Task: estimate the r²SCAN result for Ca3Pd4Sn13 (space group Pm-3n, #223).
Answer: atomic volume 23.9 Å³ per atom